Calculated properties

crystal	space group	case	method	remark	result
CdHg2ZnTe4	Pm	-	Stillinger-Weber (force field)	-	V/N 32.3 Å³ per atom
Mg2HfZrN4	P2/m	-	HSE06	-	unit-cell edge length a 5.435 Å; length of lattice vector b 3.193 Å; unit-cell edge length c 5.530 Å; mass density 6.886 g/cc; average nearest-neighbor distance ⟨dNN⟩ 2.221 Å; conventional unit-cell parameter β 109.8 °
Ba2CdSeO6	Fm-3m	-	PBEsol	-	longitudinal sound velocity vl (polycrystalline) 5.536 km/s; polycrystalline transverse sound velocity 3.017 km/s; Debye temperature from elastic wave velocities 420.4 K
cubic BaMoO3	-	under uniaxial strain of -1% in the [111] direction	PBEsol	without LO-TO splitting	highest optical phonon frequency at Γ 569 cm⁻¹
Rh2Cu3	I4/mmm	pressure: 8 GPa	HISS	doubtful: it relaxed to a cell whose proportions differ from the given one's by over 8%	average DOS within approximately ±0.2 eV of the Fermi level 0.367 states/eV per atom; spin polarisation of the electronic states near the Fermi level -32.39 %; highest spin magnetic moment among all atomic sites 1.297 μ_B
Ti3GaN	Pm-3m	-	PET-OMAD-S (machine-learned potential)	-	V/N 13.4 Å³ per atom
CaMgBi	I4/mmm	-	HSE06	-	stiffness matrix element C33 82.89 GPa; stiffness matrix element C44 21.84 GPa; Poisson's ratio (Voigt–Reuss–Hill average) 0.231; longitudinal sound velocity vl (polycrystalline) 3.763 km/s; polycrystalline transverse sound velocity 2.225 km/s; Debye temperature from elastic wave velocities 240.8 K
Ag2ScInS4	I-4	shear strain of +1.2% between the [001] and [100] directions	PBEsol0+SOC	-	computed smallest valence-to-conduction band gap at the same k-point 3.252 eV